First-principles data

Formula & Space group & Case & Method & Remark & Result \\
\hline
Ga$_{2}$GeTe & I$\bar{4}$2d & - & r2SCAN+rVV10 & - & density 5.38 g/cc; formation energy with respect to competing phases -15 meV/atom; atomization energy per atom 3.37 eV atom⁻¹ \\
Sr17Cu18ZnP18 & C2 & (201) surface & r²SCAN & - & E$_{surf}$ 0.91 J/m^2 \\
KAlTe$_{2}$(110) surface & I4/mcm & - & r2SCAN+rVV10 & may be polar & E$_{surf}$ 0.87 J/m^2 \\
CrB-type HfAl & Cmcm & (001) surface & r²SCAN & - & molecular CH$_{4}$ adsorption energy (DFT, r2SCAN) -0.14 eV \\